First-principles data

trigonal Fr1 O8 Sc1 Se2 (P-3, #147); r2SCAN shifted to the HSE06 gap; onset of direct absorption at 1 per μm: 6.35 eV; computed onset above band gap: 0.13 eV; onset of direct absorption at 10 per μm: 6.62 eV; direct absorption at 589 nm: 0.00 per μm; efficiency of an ideal solar cell 0.5 μm thick by direct absorption: 0.0 %
C11H16O6 (P21); r2SCAN+rVV10 shifted to the HSE06 gap; onset of direct absorption at 1 per μm: 6.15 eV; computed onset above band gap: 0.33 eV; onset of direct absorption at 10 per μm: 6.24 eV; direct absorption at 589 nm: 0.00 per μm; efficiency of an ideal solar cell 0.5 μm thick by direct absorption: 0.0 %
monoclinic Ac1 O4 P1 (P2_1/c, #14); r2SCAN shifted to the HSE06 gap; onset of direct absorption at 1 per μm: 8.26 eV; computed onset above band gap: 0.78 eV; onset of direct absorption at 10 per μm: 8.57 eV; direct absorption at 589 nm: 0.00 per μm; efficiency of an ideal solar cell 0.5 μm thick by direct absorption: 0.0 %
K2LiSbO4 (I-4); r2SCAN shifted to the HSE06 gap; onset of direct absorption at 1 per μm: 4.68 eV; computed onset above band gap: 0.02 eV; onset of direct absorption at 10 per μm: 5.11 eV; direct absorption at 589 nm: 0.00 per μm; efficiency of an ideal solar cell 0.5 μm thick by direct absorption: 0.0 %
monoclinic Ca1 Cl8 Pb2 Sn1 (P2/m, #10); r2SCAN shifted to the HSE06 gap with spin–orbit coupling; onset of direct absorption at 1 per μm: 3.47 eV; computed onset above band gap: 0.31 eV; onset of direct absorption at 10 per μm: 3.82 eV; direct absorption at 589 nm: 0.00 per μm; efficiency of an ideal solar cell 0.5 μm thick by direct absorption: 1.3 %
Rb2HgCl4 (P21/m); r2SCAN+rVV10 shifted to the HSE06 gap; onset of direct absorption at 1 per μm: 4.12 eV; computed onset above band gap: 0.03 eV; onset of direct absorption at 10 per μm: 4.62 eV; direct absorption at 589 nm: 0.00 per μm; efficiency of an ideal solar cell 0.5 μm thick by direct absorption: 0.0 %
triclinic Bi1 Cl14 Rb1 (P1, #1); r2SCAN+rVV10 shifted to the HSE06 gap; onset of direct absorption at 1 per μm: 3.77 eV; computed onset above band gap: 0.05 eV; onset of direct absorption at 10 per μm: 4.01 eV; direct absorption at 589 nm: 0.00 per μm; efficiency of an ideal solar cell 0.5 μm thick by direct absorption: 0.4 %
triclinic C12H19Cl2N3OPd (P-1, #2); r2SCAN+rVV10 shifted to the HSE06 gap; onset of direct absorption at 1 per μm: 4.57 eV; computed onset above band gap: 0.41 eV; onset of direct absorption at 10 per μm: 6.05 eV; direct absorption at 589 nm: 0.00 per μm; efficiency of an ideal solar cell 0.5 μm thick by direct absorption: 0.0 %
trigonal Al4 Ba1 Ca1 O8 (P-31m, #162); r2SCAN shifted to the HSE06 gap; onset of direct absorption at 1 per μm: 6.93 eV; computed onset above band gap: 0.61 eV; onset of direct absorption at 10 per μm: 7.43 eV; direct absorption at 589 nm: 0.00 per μm; efficiency of an ideal solar cell 0.5 μm thick by direct absorption: 0.0 %
monoclinic Cl1 Eu1 Hf1 O3 (C2/m, #12); r2SCAN shifted to the HSE06 gap; onset of direct absorption at 1 per μm: 3.14 eV; computed onset above band gap: 0.00 eV; onset of direct absorption at 10 per μm: 3.31 eV; direct absorption at 589 nm: 0.00 per μm; efficiency of an ideal solar cell 0.5 μm thick by direct absorption: 3.1 %
triclinic C25H27N3O4 (P1, #1); r2SCAN+rVV10 shifted to the HSE06 gap; onset of direct absorption at 1 per μm: 3.29 eV; computed onset above band gap: 0.15 eV; onset of direct absorption at 10 per μm: 4.45 eV; direct absorption at 589 nm: 0.00 per μm; efficiency of an ideal solar cell 0.5 μm thick by direct absorption: 2.5 %
orthorhombic K1 Mg1 Se3 Y1 (Cmcm, #63); r2SCAN+rVV10 shifted to the HSE06 gap; onset of direct absorption at 1 per μm: 3.43 eV; computed onset above band gap: 0.15 eV; onset of direct absorption at 10 per μm: 3.81 eV; direct absorption at 589 nm: 0.00 per μm; efficiency of an ideal solar cell 0.5 μm thick by direct absorption: 1.5 %
rhombohedral Cl6 Pt1 Sr1 (R-3m, #166); r2SCAN+rVV10 shifted to the HSE06 gap; onset of direct absorption at 1 per μm: 2.94 eV; computed onset above band gap: 0.15 eV; onset of direct absorption at 10 per μm: 3.44 eV; direct absorption at 589 nm: 0.00 per μm; efficiency of an ideal solar cell 0.5 μm thick by direct absorption: 4.9 %
triclinic C15H18O4S (P-1, #2); r2SCAN+rVV10 shifted to the HSE06 gap; onset of direct absorption at 1 per μm: 5.06 eV; computed onset above band gap: 0.01 eV; onset of direct absorption at 10 per μm: 5.13 eV; direct absorption at 589 nm: 0.00 per μm; efficiency of an ideal solar cell 0.5 μm thick by direct absorption: 0.0 %
KReF5 (C2/c); r2SCAN shifted to the HSE06 gap; onset of direct absorption at 1 per μm: 4.03 eV; computed onset above band gap: 0.76 eV; onset of direct absorption at 10 per μm: 4.18 eV; direct absorption at 589 nm: 0.00 per μm; efficiency of an ideal solar cell 0.5 μm thick by direct absorption: 0.1 %
BiScO3 (Pnma); r2SCAN shifted to the HSE06 gap; onset of direct absorption at 1 per μm: 4.10 eV; computed onset above band gap: 0.09 eV; onset of direct absorption at 10 per μm: 4.43 eV; direct absorption at 589 nm: 0.00 per μm; efficiency of an ideal solar cell 0.5 μm thick by direct absorption: 0.0 %